DFT results

Compound; Symmetry; Case; Functional; Result
YPt2B2C; I4/mmm; neutral C vacancy, 30-atom cell, from the pure elements; DFT-r2SCAN; defect formation energy 1.42 eV
Ni₅SnSe₂; I4/mmm, #139; nanosheet, 1 ML; rVV10; density of states within about 0.2 eV of the Fermi level 0.666 states/eV per atom
Zr₄Ta₂SiC₄; C2/m, #12; -; DFT-PBEsol; bulk modulus 188 GPa
Ca₂MnI₆; P3̄1m, #162; nanosheet, 1 ML; DFT-HSE06; electron affinity 2.77 eV